Mn4Co3 (R-3), (10-11) surface, ending in half a plane of Mn over Mn and Co / DFT-r2SCAN / WF 4.00 eV